Computed values

Formula & Space group & Method & Result \\
\hline
ordered Cs$_{1.5}$K$_{0.5}$ZnH$_4$ & P$\bar{3}$m1 & r2SCAN meta-GGA & hole mass (in the ab plane) 4.1 m_e; hole mass (along c) 0.66 m_e \\
rock-salt HoSe & - & r2SCAN meta-GGA & absorption of a small sphere in water (400 to 700 nm) 58 μm²/μm³; absorption of a small sphere in water (700 to 1350 nm) 3.3 μm²/μm³ \\
Ti6PtZn5 & Cmmm & r2SCAN meta-GGA & states at the Fermi level per eV per atom of its element (Ti 3d) 0.86; states at the Fermi level per eV per atom of its element (Pt 5d) 0.24; states at the Fermi level per eV per atom of its element (Zn 3d) 0.016 \\
CaLa$_2$Cu$_4$Si$_4$ & No. 71 & r2SCAN meta-GGA & states at the Fermi level 0.40 per eV per atom \\